DFT-r2SCAN run on InHgY [P63mc, hexagonal], (10-12) facet (remark: on the In side of (10−12), C next to Y, H to Hg and Y) finished: r2SCAN CH4* dissociation barrier = 1.16 eV, r2SCAN activation energy for CH4 dissociation from the gas phase = 0.889 eV, r2SCAN transition-state energy for CH4 dissociation = 0.89 eV
DFT-r2SCAN run on rock salt scandium(II) oxide, (100) facet (remark: on (100), next to Sc) finished: r2SCAN CH4* dissociation barrier = 0.83 eV, r2SCAN activation energy for CH4 dissociation from the gas phase = 0.739 eV, r2SCAN energy of CH4 fragments coadsorbed on neighboring sites = -0.94 eV, r2SCAN transition-state energy for CH4 dissociation = 0.74 eV
DFT-r2SCAN run on Al2Ba3Si3 [Cmcm, orthorhombic], (010) facet (remark: on (010), C next to Ba, H to Ba and Si) finished: r2SCAN CH4* dissociation barrier = 1.14 eV, r2SCAN activation energy for CH4 dissociation from the gas phase = 1.015 eV, r2SCAN energy of CH4 fragments coadsorbed on neighboring sites = 0.42 eV, r2SCAN transition-state energy for CH4 dissociation = 1.01 eV
DFT-r2SCAN run on Y4Ge3 [I-43d, cubic], (211) facet (remark: on the first side of (211), C next to Y, H to Ge and Y) finished: r2SCAN CH4* dissociation barrier = 0.98 eV, r2SCAN activation energy for CH4 dissociation from the gas phase = 0.685 eV, r2SCAN energy of CH4 fragments coadsorbed on neighboring sites = 0.16 eV, r2SCAN transition-state energy for CH4 dissociation = 0.68 eV
DFT-r2SCAN run on FeB-type TiSi [Pnma], (210) surface (remark: on (210), C next to Ti, H to Si and Ti) finished: r2SCAN CH4* dissociation barrier = 1.24 eV, r2SCAN activation energy for CH4 dissociation from the gas phase = 1.08 eV, r2SCAN energy of CH4 fragments coadsorbed on neighboring sites = 0.81 eV, r2SCAN transition-state energy for CH4 dissociation = 1.08 eV
DFT-r2SCAN run on Ni5PrB2 [Immm, orthorhombic], (103) facet (remark: on (103), next to Ni) finished: r2SCAN CH4* dissociation barrier = 0.81 eV, r2SCAN activation energy for CH4 dissociation from the gas phase = 0.54 eV, r2SCAN transition-state energy for CH4 dissociation = 0.54 eV
DFT-r2SCAN run on Th6Mn23-type Fe23Y6, (100) facet (remark: on the Fe side of (100), C next to Fe, H to Fe and Y) finished: r2SCAN CH4* dissociation barrier = 1.12 eV, r2SCAN activation energy for CH4 dissociation from the gas phase = 0.899 eV, r2SCAN transition-state energy for CH4 dissociation = 0.90 eV
DFT-r2SCAN run on NbS [P-6m2], (10-10) surface (remark: on the Nb side of (10−10), next to Nb) finished: r2SCAN CH4* dissociation barrier = 0.46 eV, r2SCAN energy of CH4 fragments coadsorbed on neighboring sites = -0.79 eV, r2SCAN transition-state energy for CH4 dissociation = 0.31 eV
DFT-r2SCAN run on Ca9Ge5 [P63/m, hexagonal], (0001) facet (remark: on (0001), C next to Ca, H to Ca and Ge) finished: r2SCAN CH4* dissociation barrier = 0.98 eV, r2SCAN activation energy for CH4 dissociation from the gas phase = 0.839 eV, r2SCAN transition-state energy for CH4 dissociation = 0.84 eV
DFT-r2SCAN run on AlMnTh [Imma, orthorhombic], (121) facet (remark: on (121), next to Mn) finished: r2SCAN CH4* dissociation barrier = 1.05 eV, r2SCAN activation energy for CH4 dissociation from the gas phase = 0.84 eV, r2SCAN transition-state energy for CH4 dissociation = 0.84 eV
DFT-r2SCAN run on Ba9Nb10O30 [P-1], (001) surface (remark: on the NbO2 side of (001), next to Nb) finished: r2SCAN CH4* dissociation barrier = 1.06 eV, r2SCAN activation energy for CH4 dissociation from the gas phase = 0.809 eV, r2SCAN energy of CH4 fragments coadsorbed on neighboring sites = 0.52 eV, r2SCAN transition-state energy for CH4 dissociation = 0.81 eV
DFT-r2SCAN run on Sn2InAgBa [I4mm, tetragonal], (112) facet (remark: on the In side of (112), C next to In, H to In and Sn) finished: r2SCAN CH4* dissociation barrier = 2.28 eV, r2SCAN activation energy for CH4 dissociation from the gas phase = 2.122 eV, r2SCAN transition-state energy for CH4 dissociation = 2.12 eV
DFT-r2SCAN run on alpha-tricadmium diphosphide [P42/nmc, tetragonal], (101) facet (remark: on (101), C next to Cd, H to Cd and P) finished: r2SCAN CH4* dissociation barrier = 1.62 eV, r2SCAN activation energy for CH4 dissociation from the gas phase = 1.53 eV, r2SCAN transition-state energy for CH4 dissociation = 1.53 eV
DFT-r2SCAN run on Sn7Cu2Ca6 [C2/m, monoclinic], (201) facet (remark: on (201), C next to Ca, H to Ca and Cu) finished: r2SCAN CH4* dissociation barrier = 1.76 eV, r2SCAN activation energy for CH4 dissociation from the gas phase = 1.538 eV, r2SCAN transition-state energy for CH4 dissociation = 1.54 eV
DFT-r2SCAN run on Zn15Ag2Tb2 [R-3m, rhombohedral], (0001) facet (remark: on the TbZn3 side of (0001), C next to Tb, H to Tb and Zn) finished: r2SCAN CH4* dissociation barrier = 1.31 eV, r2SCAN activation energy for CH4 dissociation from the gas phase = 1.077 eV, r2SCAN transition-state energy for CH4 dissociation = 1.08 eV
DFT-r2SCAN run on GaIn3Sb4 [I-42m, tetragonal], (102) facet (remark: on (102), C next to Ga, H to Ga and Sb) finished: r2SCAN CH4* dissociation barrier = 1.96 eV, r2SCAN activation energy for CH4 dissociation from the gas phase = 1.867 eV, r2SCAN transition-state energy for CH4 dissociation = 1.87 eV
DFT-r2SCAN run on CaCu4Sn2 [I4/mcm], (100) surface (remark: on (100), C next to Ca, H to Ca and Cu) finished: r2SCAN CH4* dissociation barrier = 1.79 eV, r2SCAN activation energy for CH4 dissociation from the gas phase = 1.553 eV, r2SCAN transition-state energy for CH4 dissociation = 1.55 eV
DFT-r2SCAN run on CuYSb2 [P4/nmm, tetragonal], (112) facet (remark: on (112), C next to Y, H to Cu and Y) finished: r2SCAN CH4* dissociation barrier = 1.85 eV, r2SCAN activation energy for CH4 dissociation from the gas phase = 1.613 eV, r2SCAN transition-state energy for CH4 dissociation = 1.61 eV
DFT-r2SCAN run on IrTi5 [Cmmm, orthorhombic], (010) facet (remark: on (010), next to Ti) finished: r2SCAN CH4* dissociation barrier = 0.33 eV, r2SCAN activation energy for CH4 dissociation from the gas phase = 0.198 eV, r2SCAN energy of CH4 fragments coadsorbed on neighboring sites = -1.77 eV, r2SCAN transition-state energy for CH4 dissociation = 0.20 eV
DFT-r2SCAN run on AlMgSc3 [Cmcm, orthorhombic], (010) facet (remark: on (010), next to Sc) finished: r2SCAN CH4* dissociation barrier = 0.75 eV, r2SCAN activation energy for CH4 dissociation from the gas phase = 0.627 eV, r2SCAN transition-state energy for CH4 dissociation = 0.63 eV
DFT-r2SCAN run on AgSrP [P63/mmc, hexagonal], (10-12) facet (remark: on (10−12), C next to Sr, H to P and Sr) finished: r2SCAN CH4* dissociation barrier = 1.43 eV, r2SCAN activation energy for CH4 dissociation from the gas phase = 1.263 eV, r2SCAN transition-state energy for CH4 dissociation = 1.26 eV
DFT-r2SCAN run on InMg2CuS4 [I-42m, tetragonal], (102) facet (remark: on (102), C next to In, H to S) finished: r2SCAN CH4* dissociation barrier = 1.74 eV, r2SCAN activation energy for CH4 dissociation from the gas phase = 1.507 eV, r2SCAN energy of CH4 fragments coadsorbed on neighboring sites = 0.32 eV, r2SCAN transition-state energy for CH4 dissociation = 1.51 eV
DFT-r2SCAN run on Ga7Cu5Sc [Imm2, orthorhombic], (001) facet (remark: on the ScGa4 side of (001), C next to Sc, H to Ga and Sc) finished: r2SCAN CH4* dissociation barrier = 1.34 eV, r2SCAN activation energy for CH4 dissociation from the gas phase = 1.138 eV, r2SCAN energy of CH4 fragments coadsorbed on neighboring sites = 0.93 eV, r2SCAN transition-state energy for CH4 dissociation = 1.14 eV
DFT-r2SCAN run on Heusler AlHfPd2 [Fm-3m, cubic], (110) facet (remark: on (110), C next to Hf, H to Hf and Pd) finished: r2SCAN CH4* dissociation barrier = 0.70 eV, r2SCAN activation energy for CH4 dissociation from the gas phase = 0.356 eV, r2SCAN energy of CH4 fragments coadsorbed on neighboring sites = -0.45 eV, r2SCAN transition-state energy for CH4 dissociation = 0.36 eV